First-principles data

compound, case, method, remark, transition level (0/2+) above Ev [eV]
monoclinic arsenic triselenide, "substitutional Li on the As site (Li_{As}), on the 4e site with 3 Se neighbours at a mean 2.42 Å", G₀W₀@r2SCAN + r2SCAN+rVV10 relaxation energies, not converged with the cell's size; not checked against measurements, 0.59